crystal; method; remark; result
amorphous 76.5SiO2–23.5La2O3 (mol%); r2SCAN+rVV10; a learned potential made the glass; "average BEC of La 3.99 e; average BEC of O -1.95 e; average BEC of Si 3.23 e"
a-Ge28As27Te26S19; r2SCAN+rVV10; a learned potential made the glass; "average BEC of As 0.23 e; average BEC of Ge 2.12 e; average BEC of S -2.05 e; average BEC of Te -0.96 e"